DFT results

Crystal & System & Theory & Remark & Outward kinetic energy left to the HfF3(OH) once it has escaped (estimated after a recoil of 11.89 eV) [eV] \\
\hline
fluorinated monoclinic HfO2(001), with 7.6 bridging F per nm², then modified (added HF: 0.9 per nm²) & recoil ejection of HfF3 from the surface, whole HfF3 group kicked away from the surface along its normal, ligands shared with neighbours included, 4 Hf-O and 2 F-Hf surface bonds, Hf 1.74 Å below the topmost atom, 1.06 nm² slab cell at 0 K & r²SCAN molecular dynamics & not checked against measurements; may be off, as the trajectory didn't conserve energy well & 0.04 \\